According to scalar-relativistic LDA, the hafnium–mercury neutral-atom pair in isolation (lowest electronic state found, relative to the separated-atom limit) (remark: not checked against measurements) has an interaction energy (0.45 Å apart) of 7599.4 eV, an interaction energy (0.5 Å apart) of 5338.7 eV, an interaction energy (0.6 Å apart) of 2709.7 eV, an interaction energy (0.7 Å apart) of 1488.7 eV, an interaction energy (0.8 Å apart) of 855.1 eV and an interaction energy (0.9 Å apart) of 507.8 eV.